First-principles data

GaSe in Pnnm
functional: DFT (PBEsol)
ε(0): 12.7
lab value: GaSe (phase not stated): static permittivity 10.6 (in the basal plane)

epsilon-indium sulfide
functional: DFT (PBEsol)
remark: doubtful
ε(0): 20.2
lab value: In2S3 (β, I41/amd): static permittivity 13.5 (300 K, n-type)

MgCd$_{3}$SeS$_{3}$ in R3m
functional: DFT (LDA)
ε(0): 9.0

gallium niobate in I-4m2
functional: DFT (PBEsol)
ε(0): 27.9

Rb$_{2}$Ca$_{2}$SbBi in P4mm
functional: DFT (r2SCAN)
ε(0): 10.9

Al3Ga5C2O8 in P1
functional: DFT (PBEsol)
ε(0): 7.2

Al$_{4}$SbAs$_{3}$ in P-43m
functional: DFT (PBEsol)
remark: doubtful
ε(0): 12.3

KB3S5 in P1
functional: DFT (PBEsol)
ε(0): 6.8

MgCd$_{2}$HgS$_{4}$ in Pm
functional: DFT (PBEsol)
remark: doubtful
ε(0): 10.5

Zn$_{4}$InGaO$_{7}$ in P6$_{3}$/mmc, +2.4% biaxial strain in the (0001) plane, other dimensions held
functional: DFT (PBEsol)
remark: doubtful
ε(0): 12.3

Cs2AuCuSe2 in C2/m
functional: DFT (PBEsol)
ε(0): 8.3

NaAuBaSe$_{2}$ in P2/c
functional: DFT (r2SCAN)
ε(0): 10.4